## RhSi [Pnma], interstitial phosphorus, P_Si plus the kicked-out Si atom, p_PH3 = p_H2 = 1 bar, competing compounds not considered
PBEsol on rescaled r²SCAN geometries results
remark: not checked against measurements; the lowest interstitial has a host atom off its site, which may take a high barrier to reach; in the undisturbed crystal it would dissolve less, bind to vacancies more strongly and perhaps move faster
log10 of the solubility in P atoms per host atom (100 °C): -33.5
log10 of the solubility in P atoms per host atom (400 °C): -18.1
log10 of the solubility in P atoms per host atom (800 °C): -10.9